DFT results

| Crystal | Theory | Result |
|---|---|---|
| O2 on Au_ML/Ir(111) (θ_O = 3/8 ML, O away from the pair) | PET-MAD (a learned potential) | activation barrier for dissociation of O2 0.00 eV; O2 dissociative adsorption energy E_ads -2.03 eV |
| O2 on O(1/4 ML)/Pt(1 ML)/Ru(0001) | the mean of r²SCAN and BEEF-vdW | activation barrier for dissociation of O2 1.3 eV; O2 dissociative adsorption energy E_ads 0.634 eV; surface work function (WF) before interaction with the incident O2 6.14 eV |
| O2 on an adsorbate-free palladium monolayer supported on the ruthenium (0001) surface | PET-MAD (a learned potential) | activation barrier for dissociation of O2 0.00 eV; O2 dissociative adsorption energy E_ads -3.29 eV |
| O2 on O(1/4 ML)/Zn(1 ML)/Re(0001) | PET-MAD (a learned potential) | activation barrier for dissociation of O2 0.00 eV; O2 dissociative adsorption energy E_ads -6.13 eV |
| O2 on the clean (0001) face of cobalt at an applied strain of +3% | the mean of r²SCAN and BEEF-vdW | activation barrier for dissociation of O2 0.00 eV; O2 dissociative adsorption energy E_ads -5.19 eV; surface work function (WF) before interaction with the incident O2 4.85 eV |
| O2 on O(1/4 ML)/Ag(1 ML)/Au(111) | PET-MAD (a learned potential) | activation barrier for dissociation of O2 0.66 eV; O2 dissociative adsorption energy E_ads -0.162 eV |
| O2 on the (0001) face of titanium with 3/8 of a monolayer of O adatoms at sites away from the pair | the mean of r²SCAN and BEEF-vdW | activation barrier for dissociation of O2 0.00 eV; O2 dissociative adsorption energy E_ads -11.2 eV; surface work function (WF) before interaction with the incident O2 4.47 eV |
| O2 on 3/8 ML O/Ir(111) at a lattice strain of -3% (O* remote from the pair) | PET-MAD (a learned potential) | activation barrier for dissociation of O2 0.00 eV; O2 dissociative adsorption energy E_ads -3.62 eV |
| O2 on Re(0001) at -4.8% strain, with oxygen at 3/4 ML | r²SCAN (VASP) | activation barrier for dissociation of O2 0.46 eV; O2 dissociative adsorption energy E_ads -5.94 eV; surface work function (WF) before interaction with the incident O2 6.41 eV |
| O2 on Zr(0001), bare | the mean of r²SCAN and BEEF-vdW | activation barrier for dissociation of O2 0.00 eV; O2 dissociative adsorption energy E_ads -12.0 eV; surface work function (WF) before interaction with the incident O2 4.28 eV |
| O2 on strained W(110) (ε = -4.8%) with 3/4 ML O* | r²SCAN (VASP, spin orbit: False) | activation barrier for dissociation of O2 0.00 eV; O2 dissociative adsorption energy E_ads -7.15 eV; surface work function (WF) before interaction with the incident O2 6.21 eV |
| O2 on Ta(110), with oxygen at 1/2 ML | the mean of r²SCAN and BEEF-vdW | activation barrier for dissociation of O2 0.00 eV; O2 dissociative adsorption energy E_ads -8.49 eV; surface work function (WF) before interaction with the incident O2 4.95 eV |
| O2 on Nb(110), with oxygen at 1/2 ML | PET-MAD (a learned potential) | activation barrier for dissociation of O2 0.00 eV; O2 dissociative adsorption energy E_ads -10.5 eV |
| O2 on the (111) face of copper with 3/8 of a monolayer of O adatoms at sites away from the pair | PET-MAD (a learned potential) | activation barrier for dissociation of O2 0.00 eV; O2 dissociative adsorption energy E_ads -1.28 eV |
| O2 on Au(111), bare | r²SCAN (VASP) | activation barrier for dissociation of O2 1.4 eV; O2 dissociative adsorption energy E_ads -0.35 eV; surface work function (WF) before interaction with the incident O2 5.31 eV |
| O2 on strained Tc(0001) (ε = -4.8%) with 3/4 ML O* | r²SCAN (VASP) | activation barrier for dissociation of O2 0.26 eV; O2 dissociative adsorption energy E_ads -6.07 eV; surface work function (WF) before interaction with the incident O2 6.56 eV |
| O2 on O-covered Pb(111) (θ_O = 3/4 ML) | PET-MAD (a learned potential) | activation barrier for dissociation of O2 0.00 eV; O2 dissociative adsorption energy E_ads -5.74 eV |
| O2 on O(1/4 ML)/Zn(1 ML)/Os(0001) | BEEF-vdW (Quantum ESPRESSO) | activation barrier for dissociation of O2 0.00 eV; O2 dissociative adsorption energy E_ads -3.33 eV |
| O2 on a monolayer of Rh on Pt(111), with oxygen at 3/8 ML, away from the pair | PET-MAD (a learned potential) | activation barrier for dissociation of O2 0.00 eV; O2 dissociative adsorption energy E_ads -5.54 eV |
| O2 on strained Os(0001) (ε = -4.5%) with 1/2 ML O* | PET-MAD (a learned potential) | activation barrier for dissociation of O2 0.00 eV; O2 dissociative adsorption energy E_ads -4.77 eV |
| O2 on monolayer zinc supported on ruthenium (0001) at a strain of -4.5% and an oxygen coverage of 1/4 monolayer | PET-MAD (a learned potential) | activation barrier for dissociation of O2 0.00 eV; O2 dissociative adsorption energy E_ads -6.41 eV |